First-principles data

ωB97X-D3(BJ) predicts that the transition state of the gas-phase ligand exchange Cu(hfac)(cod) + AlH3 → CuH(cod) + AlH2(hfac) (singlet path, step 2 of 2; cod: 1,5-cyclooctadiene, hfac: hexafluoroacetylacetonate) has a Cu-O distance (bond that the reaction breaks) of 2.36 Å, a Cu-O Mayer bond order (bond that the reaction breaks) of 0.12, a Al-H distance (bond that the reaction breaks) of 1.71 Å, a Al-H Mayer bond order (bond that the reaction breaks) of 0.60, a Cu-H distance (bond that the reaction forms) of 1.69 Å and a Cu-H Mayer bond order (bond that the reaction forms) of 0.36.